Calculated properties

Within r²SCAN, Ca3Ni2Si2 (Pbcm, no. 57) is found to have a mean atoms-in-molecules (AIM) basin volume for Ca of 14.4 Å³, a mean atoms-in-molecules (AIM) basin volume for Ni of 19.6 Å³ and a mean atoms-in-molecules (AIM) basin volume for Si of 28.1 Å³.